Simulation summary

We ran r2SCAN on a Si dangling bond (backed by two Si and one Ge, a model of the Pb1 centre) near the interface of SiO2 on Si0.75Ge0.25(001) strained to Si (1.0 Å into the Si0.75Ge0.25 from interface 1, total charge 0, reaction: Si• + HF → Si-F + H) (remark: one path at one site in one model; an end point may not be fully relaxed; the path dips below its start; not checked against measurements) and found that its ΔE_rxn is 0.65 eV.
We ran ωB97M-V//PBE0-D3(BJ) on the gas-phase reaction Bi(NEt2)3 + H2O → Bi(NEt2)2(OH) + HNEt2 (remark: not checked against measurements) and found that its 298 K reaction enthalpy is -29.7 kJ mol⁻¹, its Gibbs energy change on reaction at 298 K and 1 bar is -43 kJ mol⁻¹, its Gibbs energy change on reaction at 500 K and 1 bar is -54 kJ mol⁻¹ and its Gibbs energy change on reaction at 700 K and 1 bar is -64 kJ mol⁻¹.
We ran LAK on r²SCAN geometries on an In atom (bonded to 5 O and 1 H; to 6 O without the defect; 1.93 Å from the defect) at an O vacancy holding one H (charge -1; as H on metal; the missing O was bonded to 2 In, 1 Ga and 1 Zn; nearest metals Zn at 1.7 Å, Ga at 1.7 Å, In at 2.0 Å, In at 2.3 Å and Zn at 3.2 Å) in a-InGaZnO4 (cooling rate 3 K/ps) (remark: such values missed their lab check, which had only other elements; a learned potential made the glass; it may ionize in a larger cell; metals trap two of the electrons, and in HSE06 such forms are almost never as stable as charge +1) and found that its ¹¹⁵In NMR quadrupolar coupling parameter C_Q is 188 MHz.
When perovskite-type SrTiO3 in which barium replaces 3 of the strontium atoms in 4 formula units (lowest arrangement found, (001) film clamped to the lattice of SrMoO3, space group Pm, pseudocubic axes a ≤ b, single domain at 0 K and fixed strain) is calculated with r²SCAN+rVV10 with PBEsol's Born charges and ε∞ (remark: this method missed its lab check; for one orientation of the dopants; the cell is polar, so this may be a frozen ferroelectric's response; omits the quantum motion that keeps real SrTiO3 non-polar), the effective dielectric constant perpendicular to the film plane over a ±1 MV/cm field range is 50.1, the induced OOP polarization at 1 MV/cm (dielectrically stiffer sense) is 3.70 μC/cm2 and the stored energy density U (E = 1 MV/cm, out of plane, stiffer polarity) is 1.77 J/cm³.